Within RPBE//rev-vdW-DF2, RhH(PF3)4 adsorbed on Al/Rh-terminated RhAl(110) (remark: the same calculation in rev-vdW-DF2 missed its lab check) is found to have a ΔE$_{ads}$ (negative for stable adsorption) of 0.34 eV and an E$_{form}$ using solid Rh and HF, PH$_{3}$ and H$_{2}$ gases as references of -5.26 eV.